| Crystal | Symmetry | Functional | Result | measured |
|---|---|---|---|---|
| α-Sn4Ir | - | r2SCAN meta-GGA | mean phonon frequency (Ir) 116 cm-1; mean phonon frequency (Sn) 117 cm-1 | - |
| W3Ti | P4/mmm | r2SCAN meta-GGA | mean phonon frequency (Ti) 265 cm-1; mean phonon frequency (W) 148 cm-1 | - |
| Hf2ZrNi4Sb4 | I-42m | r2SCAN meta-GGA | mean phonon frequency (Hf) 131 cm-1; mean phonon frequency (Zr) 186 cm-1; mean phonon frequency (Ni) 202 cm-1; mean phonon frequency (Sb) 146 cm-1 | - |
| Ni2LiP2 | I4/mmm | r2SCAN meta-GGA | mean phonon frequency (Li) 227 cm-1; mean phonon frequency (Ni) 188 cm-1; mean phonon frequency (P) 320 cm-1 | - |
| stannous telluride | Pnma | r2SCAN+rVV10 | mean phonon frequency (Sn) 83 cm-1; mean phonon frequency (Te) 91 cm-1 | - |
| columbite magnesium metaniobate | - | r2SCAN meta-GGA | mean phonon frequency (Mg) 300 cm-1; mean phonon frequency (Nb) 253 cm-1; mean phonon frequency (O) 454 cm-1 | - |
| In2Cu2TeS3 | C2 | r2SCAN meta-GGA | mean phonon frequency (Cu) 110 cm-1; mean phonon frequency (In) 120 cm-1; mean phonon frequency (Te) 120 cm-1; mean phonon frequency (S) 253 cm-1 | - |
| cerium(III) oxychloride | P4/nmm | r2SCAN+U | mean phonon frequency (Ce) 135 cm-1; mean phonon frequency (O) 379 cm-1; mean phonon frequency (Cl) 156 cm-1 | - |
| Bi2La4O9 | P1 | r2SCAN meta-GGA | mean phonon frequency (La) 138 cm-1; mean phonon frequency (Bi) 106 cm-1; mean phonon frequency (O) 336 cm-1 | - |
| Ba2FeB2O6 | P-1 | r2SCAN+U | mean phonon frequency (Ba) 107 cm-1; mean phonon frequency (Fe) 189 cm-1; mean phonon frequency (B) 881 cm-1; mean phonon frequency (O) 447 cm-1 | - |
| MgZr(PO4)2·4H2O | P-1 | r2SCAN meta-GGA | mean phonon frequency (Mg) 325 cm-1; mean phonon frequency (Zr) 231 cm-1; mean phonon frequency (H) 1682 cm-1; mean phonon frequency (P) 650 cm-1; mean phonon frequency (O) 471 cm-1 | - |
| RbNa2Au3As2 | R-3m | r2SCAN+rVV10 | mean phonon frequency (Rb) 79 cm-1; mean phonon frequency (Na) 119 cm-1; mean phonon frequency (Au) 77 cm-1; mean phonon frequency (As) 152 cm-1 | - |
| NiO2F | C2221 | r2SCAN+U | mean phonon frequency 370 cm-1; Debye temperature of the mean phonon frequency 710 K; widest phonon gap 406 cm-1; zero point energy 68.8 meV/atom; isochoric specific heat at 298 K 0.692 J/(g K) | - |
| monoclinic disilver telluride | - | r2SCAN meta-GGA | mean phonon frequency 81 cm-1; Debye temperature of the mean phonon frequency 156 K; widest phonon gap 0 cm-1; zero point energy 15.1 meV/atom; isochoric specific heat at 298 K 0.215 J/(g K) | Debye temperature = 150 K (α, monoclinic, 80 K) |
| Y5Si4 | P21/c | r2SCAN meta-GGA | mean phonon frequency (Y) 134 cm-1; mean phonon frequency (Si) 240 cm-1 | - |
| Li2B3O4F3 | P212121 | r2SCAN meta-GGA | mean phonon frequency (Li) 393 cm-1; mean phonon frequency (B) 903 cm-1; mean phonon frequency (O) 593 cm-1; mean phonon frequency (F) 340 cm-1 | - |
| GaNiNb | F-43m | r2SCAN meta-GGA | mean phonon frequency (Nb) 194 cm-1; mean phonon frequency (Ni) 234 cm-1; mean phonon frequency (Ga) 189 cm-1 | - |
| BaSn4(PO4)6 | R-3 | r2SCAN meta-GGA | mean phonon frequency (Ba) 96 cm-1; mean phonon frequency (Sn) 214 cm-1; mean phonon frequency (P) 656 cm-1; mean phonon frequency (O) 516 cm-1 | - |
| HgNa2O2 | I4/mmm | r2SCAN meta-GGA | mean phonon frequency (Na) 200 cm-1; mean phonon frequency (Hg) 92 cm-1; mean phonon frequency (O) 366 cm-1 | - |
| CuC4ONH7Cl | C2/m | r2SCAN+rVV10 | mean phonon frequency (N) 789 cm-1; mean phonon frequency (H) 1690 cm-1; mean phonon frequency (Cu) 156 cm-1; mean phonon frequency (C) 788 cm-1; mean phonon frequency (O) 427 cm-1; mean phonon frequency (Cl) 158 cm-1 | - |
| gallium(III) iodate | P63 | r2SCAN meta-GGA | mean phonon frequency (Ga) 222 cm-1; mean phonon frequency (I) 194 cm-1; mean phonon frequency (O) 425 cm-1 | - |
| Mn4SiO4(TeO3)Br2 | P21/m | r2SCAN+U+rVV10 | mean phonon frequency (Mn) 181 cm-1; mean phonon frequency (Si) 576 cm-1; mean phonon frequency (O) 451 cm-1; mean phonon frequency (Te) 172 cm-1; mean phonon frequency (Br) 98 cm-1 | - |
| gallium monoselenide | C2/m | r2SCAN+rVV10 | mean phonon frequency (Ga) 173 cm-1; mean phonon frequency (Se) 151 cm-1 | - |
| γ-eucryptite (AlLiSiO4) | Pc | r2SCAN meta-GGA | mean phonon frequency (Li) 384 cm-1; mean phonon frequency (Al) 490 cm-1; mean phonon frequency (Si) 597 cm-1; mean phonon frequency (O) 520 cm-1 | - |